LDA (VWN) predicts that Ag₃AlTi₄ (#139) (remark: doubtful: it includes the strain energy of another functional's geometry) has a mixing energy relative to TiAl and TiAg in the P4/mmm structure of -2.008 meV per atom.